Calculated properties

Compound, Method, Heat of reaction at 298 K (ΔH) [eV]
reaction 2 Al(CH3)3(g) + 5 MoO2I2(g) → Mo(s) + 4 MoOI2(g) + 2 AlI(g) + 6 CO(g) + 9 H2(g), CCSD(T) with measured sublimation enthalpies, 14.11